Simulation summary

## Ba₂PbZr₃O₉ (C2, no. 5), +3.6% biaxial (100) strain at constant perpendicular cell length
DFT (r2SCAN) results
remark: doubtful
mh* (harmonic average over directions): 1.287 m₀

## InAl₃BAs₅ (R3m, no. 160)
MACE-MPA-0 (machine-learned potential) results
isotropic shear modulus μ (Hill approximation): 28.86 GPa
E_Hill: 76.43 GPa
second-order elastic constant C11: 117.7 GPa
second-order elastic constant C12: 55.94 GPa
second-order elastic constant C13: 42.58 GPa
second-order elastic constant C33: 134.9 GPa

## CaMgMo2N6 (P1)
DFT (r2SCAN) results
a: 3.569 angstrom
b: 5.537 angstrom
cell parameter along the c axis: 7.410 angstrom
density: 4.040 g/cc
average nearest-neighbour interatomic distance: 1.821 angstrom
shortest Ca nearest-neighbour distance: 2.391 angstrom

## C₁₀H₁₂N₂O₄ (P1̄, no. 2)
rVV10 results
calculated smallest direct gap: 4.040 eV

## iron tetraboride (Pnnm, no. 58), +3% biaxial (001) strain at constant perpendicular cell length
DFT (PBEsol) results
near-Fermi-level density of states (DOS, window half-width ≈ 0.2 eV): 0.409 states/eV per atom
strain-induced change in total energy: 28.20 meV/atom
average in-plane normal stress (+ tensile, − compressive): 20.27 GPa

## MgMo₅Se₈ (F4̄3m, no. 216), fixed MgCr₅Se₈ cell
hybrid DFT (HSE06) results
calculated smallest direct gap: 0.869 eV

## SrMg2Co4Si4 (I-42m), at 5 GPa
DFT (PBEsol) results
near-Fermi-level density of states (DOS, window half-width ≈ 0.4 eV): 0.501 states/eV per atom

## AlB2-type zirconium boride (P6/mmm, no. 191), +2% axial strain in the [0001] direction
hybrid DFT (HSE06) results
calculated bandgap energy: 0.00 eV

## C₈H₁₆N₂O₈S₂ (P1̄, no. 2)
HSE06+D3 results
calculated bandgap energy: 4.78 eV

## Rb₃AuGe₄ (Pmmn, no. 59), fixed Cs₃AuGe₄ cell
DFT (PBEsol) results
electron band mass: 0.37 m₀

## Mg₂Hg₂SSe₃ (P3m1, no. 156)
PET-MAD-S 1.6 (machine-learned potential) results
bulk modulus B0: 48 GPa

## MoW3S8 (Imm2)
rev-vdW-DF2 results
remark: doubtful
electron band mass: 0.58 m₀